Computed values

| formula | space group | case | functional | remark | quadrupole interaction constant eQV_zz/h for zirconium-91 [MHz] | integrated spin magnetization in the atom's Voronoi volume [electrons] |
|---|---|---|---|---|---|---|
| baddeleyite (ZrO2) | - | pair made of an Al atom occupying a Zr lattice site and a Sc atom occupying a Zr lattice site, charge -1, spin 1/2, about C1 symmetry, nucleus: Zr with 7 O at 2.05 to 2.31 Å, 2.31 Å from the atom with the most spin | r²SCAN on HSE06 geometries | this charge is never the stable one | -39.8 | -0.013 |
| ordered Hf0.5Zr0.5O2 | Pc, no. 7 | pair made of a La atom occupying a Zr lattice site and a Sr atom occupying a Hf lattice site, polar orthorhombic phase, Hf and Zr in alternate (001) planes, charge 0, spin 1/2, about C1 symmetry, nucleus: Zr with 8 O at 2.03 to 2.59 Å, 2.2 Å from the atom with the most spin | r²SCAN on HSE06 geometries | the defect's images may have set the spin's place | 40.6 | -0.016 |